Simulation summary

TM predicts that a neutral As interstitial in In3AlAs4 (R3m) (48-atom cell) (remark: doubtful) has a total spin moment per cell of 0.334 μ_B and a maximum local spin moment of 0.050 μ_B.
BLYP gives substitutional Nb on the Si site in 3C-SiC (F-43m) (1 in every 27 substituted) (remark: doubtful) a total spin moment per cell of 0.408 μ_B and a maximum local spin moment of 0.094 μ_B.
HSE03 gives substitutional vanadium on the Cu site (site 1 of 3) in Cu2C3S3 (P-1) (1 in every 8 substituted) a total spin moment per cell of 1.064 μ_B and a maximum local spin moment of 2.009 μ_B.
hybrid DFT (HSE06) gives substitutional vanadium on the Cr site (site 1 of 2) in strontium chromium selenide (SrCr4Se8) (R-3m) (1 in every 8 substituted) a total spin moment per cell of 19.89 μ_B and a maximum local spin moment of 3.028 μ_B.
r²SCAN+rVV10 predicts that substitutional P on the Se site (site 4 of 7) in TiSn3SSe7 (P3m1) (1 in every 28 substituted) (remark: doubtful: the moment doesn't fit the electron count, so bands are partly filled on this k-mesh) has a total spin moment per cell of 0.827 μ_B and a maximum local spin moment of 0.245 μ_B.
hybrid DFT (HSE06) predicts that substitutional S on the N site in Sr4N2HBr (R-3m) (1 in every 8 substituted) (remark: doubtful) has a total spin moment per cell of 0.500 μ_B and a maximum local spin moment of 0.018 μ_B.
hybrid DFT (HSE06) predicts that a neutral missing N atom (4-fold site) in RbCaH6N3 (C2/c) (simulation box of 44 atoms) (remark: doubtful) has a total spin moment per cell of 0.250 μ_B and a maximum local spin moment of 0.007 μ_B.
hybrid DFT (HSE06) predicts that substitutional Hg on the In site (site 3 of 8) in ordered InP0.375As0.625 (P3m1) (1 in every 24 substituted) (remark: doubtful) has a total spin moment per cell of 0.000 μ_B and a maximum local spin moment of 0.000 μ_B.
DFT (LDA) predicts that Bi substituting for S (site 1 of 3) in Li2B2S5 (Cmcm) (1 in 30) has a total spin moment per cell of 0.998 μ_B and a maximum local spin moment of 0.234 μ_B.
mBJ predicts that substitutional N on the O site (site 7 of 8) in ordered Hf0.5Zr0.25Ti0.25O2 (Pm) (12.5% N-doped) has a total spin moment per cell of 1 μ_B and a maximum local spin moment of 0.554 μ_B.
r²SCAN+D3(BJ) gives substitutional S on the O site (next to 1 Ta) in tantalum vanadium oxide (Ta2VO6) (C2/m) (1 in every 24 substituted) a total spin moment per cell of 12 μ_B and a maximum local spin moment of 2.385 μ_B.
DFT (r2SCAN) gives substitutional O on the F site in barium rhodium fluoride (BaRhF6) (R-3m) (1 in every 18 substituted) a total spin moment per cell of 4 μ_B and a maximum local spin moment of 0.807 μ_B.
BLYP predicts that a neutral H vacancy in a sheet of H2Cd2O3 (28-atom cell) has a total spin moment per cell of 1 μ_B and a maximum local spin moment of 0.362 μ_B.
DFT (LDA) predicts that C substituting for S in Cu2ZnSnS4 (I-4) (1 in 16) has a total spin moment per cell of 0.000 μ_B and a maximum local spin moment of 0.000 μ_B.
hybrid DFT (HSE06) predicts that substitutional Y on the Np site in neptunium nitride (NpN) (Fm-3m) (1 in every 16 substituted) has a total spin moment per cell of 52.01 μ_B and a maximum local spin moment of 2.878 μ_B.
rVV10 predicts that a neutral missing S atom (site 2 of 6) in Ti2Sn3S6Se4 (P3m1) (simulation box of 45 atoms) (remark: doubtful: the moment doesn't fit the electron count, so bands are partly filled on this k-mesh) has a total spin moment per cell of 1.642 μ_B and a maximum local spin moment of 0.492 μ_B.
r²SCAN+D3(BJ)-ATM predicts that a neutral N interstitial in ScIn6GaN8 (C2/m) (32-atom cell) has a total spin moment per cell of 1 μ_B and a maximum local spin moment of 0.220 μ_B.
DFT (PBEsol) predicts that a neutral N vacancy (site 2 of 7) in Sc4In2AlN7 (Imm2) (28-atom cell) (remark: doubtful) has a total spin moment per cell of 0.194 μ_B and a maximum local spin moment of 0.023 μ_B.
rVV10 predicts that substitutional P on the S site (site 4 of 8) in zirconium tin sulfide (ZrSn3S8) (P3m1) (1 in every 24 substituted) has a total spin moment per cell of 1 μ_B and a maximum local spin moment of 0.394 μ_B.
DFT (PBEsol) predicts that Cl at a substitutional site in diamond (C) (1 in every 54 substituted) (remark: doubtful) has a total spin moment per cell of 0.332 μ_B and a maximum local spin moment of 0.040 μ_B.
DFT (r2SCAN) gives Si substituting for P in ZrP2O7 (Pnnm) (1 in 8) a total spin moment per cell of 1 μ_B and a maximum local spin moment of 0.282 μ_B.
DFT (r2SCAN) predicts that substitutional Te on the Al site in chalcopyrite AgAlS2 (1 in every 10 substituted) has a total spin moment per cell of 1 μ_B and a maximum local spin moment of 0.275 μ_B.
r²SCAN+rVV10 predicts that substitutional Ge on the Ga site in yttrium gallium sulfide (Y3GaS6) (Cmc21) (1 in every 4 substituted) has a total spin moment per cell of 1 μ_B and a maximum local spin moment of 0.184 μ_B.
r²SCAN50 predicts that neutral Ag on the As site (site 2 of 2) in barium silver arsenide (Ba8AgAs5) (I-4) (simulation box of 28 atoms) has a total spin moment per cell of 2 μ_B and a maximum local spin moment of 0.049 μ_B.